First-principles data

We ran r2SCAN on a hexagonal Ir2RuSi2(21-31) slab in P-6m2 (remark: perhaps lowered by a distortion) and found that its surface formation energy is 1.3 J/m^2.

When a monoclinic LiSb3O8(100) slab in C2/c is calculated with r2SCAN, the surface formation energy is 1.4 J/m^2.

We ran r2SCAN on an orthorhombic Sn2CaO3(010) slab in Pnma and found that its surface formation energy is 0.5 J/m^2.

We ran r2SCAN on the (011) surface of Ba2Ge in Pnma and found that its surface formation energy is 0.5 J/m^2.

We ran PBEsol on an orthorhombic Zr3SiO(132) slab in Cmcm and found that its surface formation energy is 2.0 J/m^2.

When a monoclinic Al2Cu2TeSe3(20-1) slab in C2 is calculated with r2SCAN, the surface formation energy is 0.4 J/m^2.

We ran r2SCAN on a triclinic CuEr2Ge4O12(111) slab in P-1 and found that its surface formation energy is 0.9 J/m^2.

We ran r2SCAN on a monoclinic AuPd4B(111) slab in C2/m and found that its surface formation energy is 1.5 J/m^2.